Calculations on Sn3N4 (space group P31c) with PET-OMat-S+D3(BJ) (machine-learned potential) yield a bulk modulus of 100 GPa. As measured, Sn3N4 (γ, spinel, Fd-3m) has a bulk modulus of 149 GPa (equation of state).